First-principles data

formula & space group & system & theory & result \\
\hline
Mo$_2$S$_6$W & Cm, #8 & 2D sheet, 2 monolayers & PBE+D3(BJ) & mean nearest-neighbour distance 2.403 Å; thickness between the outermost atoms 9.175 Å; mean interlayer distance 6.037 Å \\
SSeTeZn$_3$ (010) & Cm, #8 & 4.1 Å thick film & PBE & mean nearest-neighbour distance 2.357 Å; film thickness (nucleus to nucleus) 3.022 Å; closest atom–atom distance 2.271 Å \\
BiSbSe$_2$Te & R3m, #160 & 2D sheet, 2 monolayers & PBE+D3(BJ) & mean nearest-neighbour distance 2.939 Å; thickness between the outermost atoms 16.75 Å; mean interlayer distance 9.686 Å \\
marcasite-type nickel diarsenide (100) & - & 11.7 Å thick film & LDA & mean nearest-neighbour distance 2.273 Å; film thickness (nucleus to nucleus) 11.12 Å; closest atom–atom distance 2.222 Å \\
Si$_6$Ti$_2$W & - & (100) slab, thickness ≈ 8 Å, indexed as {001} in the underlying tetragonal cell, Ge substituted for the outermost Si & PBEsol & mean nearest-neighbour distance 2.565 Å; thickness between the outermost atoms 7.803 Å; d$_{NN}$ between a substituted site and the rest of the film 2.518 Å \\
ordered Hf$_{0.5}$Ti$_{0.5}$O$_2$ (001) & P2/c, #13 & 7.6 Å thick film & PBEsol & mean nearest-neighbour distance 1.939 Å; film thickness (nucleus to nucleus) 5.976 Å; closest atom–atom distance 1.884 Å \\
NNbTa (11$\bar{2}$0) & P3m1, #156 & 4.6 Å thick film & PBEsol & mean nearest-neighbour distance 2.056 Å; film thickness (nucleus to nucleus) 2.989 Å; closest atom–atom distance 2.004 Å \\
hafnium(IV) silicate (HfSiO$_4$) & Cmmm, #65 & (010) slab, 13.0 Å thick film & PBEsol & mean nearest-neighbour distance 1.847 Å; film thickness (nucleus to nucleus) 12.34 Å; closest atom–atom distance 1.741 Å \\
Mg$_2$STe$_3$Zn$_2$ (010) & Cm, #8 & 6.4 Å thick film & PBEsol & mean nearest-neighbour distance 2.480 Å; film thickness (nucleus to nucleus) 4.873 Å; closest atom–atom distance 2.317 Å \\
ordered AlP$_{0.5}$As$_{0.5}$ (010) & Cm, #8 & 6.0 Å thick film & PBE & mean nearest-neighbour distance 2.382 Å; film thickness (nucleus to nucleus) 4.525 Å; closest atom–atom distance 2.333 Å \\
NbSe$_3$Ta (010) & P2$_1$/m, #11 & 3.4 Å thick film & PBE & mean nearest-neighbour distance 2.525 Å; film thickness (nucleus to nucleus) 3.375 Å; closest atom–atom distance 2.495 Å \\
ordered Mg$_{0.5}$Zn$_{0.5}$O & - & (110) slab, around 8 Å thick, {100} surface in the parent cubic setting, substitutional Sn on the outermost Zn sites & PBEsol & mean nearest-neighbour distance 2.104 Å; thickness between the outermost atoms 8.282 Å; d$_{NN}$ between a substituted site and the rest of the film 2.289 Å \\